K6AlO3 (P-1), wavelength: 633, thickness: 10; r2SCAN; b* (yellowness/blueness): 69; CIELAB chroma: 69; solar absorptivity of a planar surface: 44 %; luminous transmittance in daylight (10 nm film): 95 %; width of the hyperbolic energy window: 0.00 eV; ΔR between polarizations at 633 nm: 32 points
Sr₃Mg₄Zn₂N₆ (C2/m); r2SCAN; G: 77 GPa; Young modulus: 187 GPa
WOsB₂ (P-6m2); r2SCAN; G: 212 GPa; Young modulus: 527 GPa
KBiP₂Se₆ (P2₁); r2SCAN; enthalpy of formation: -0.49 eV atom⁻¹
(100) zinc diarsenide surface (Pna2₁); r2SCAN; IP: 4.92 eV
LiCu₁₂Al₁₆ (I-43m); r2SCAN; spin polarization of the current (negative for minority spin): 0.00 %; min. plasma freq. over all directions: 4.78 eV; largest principal plasma frequency: 4.78 eV; ρλ figure of merit: 15.6 10⁻¹⁶ Ω m²; resistivity–mean free path product along the most favorable axis: 15.6 10⁻¹⁶ Ω m²; resistivity scaling figure of merit ρ0 × λ (worst axis): 15.6 10⁻¹⁶ Ω m²
Dy₉H₁₁S₈ (R-3m); r2SCAN+rVV10; mass density: 7.15 g/cm³; energy relative to competing phases: 56 meV per atom
Ti₅ReOs₄ (R-3m); phonons alone in PBEsol, at 300 K; electron MFP at room temperature: 32.4 nm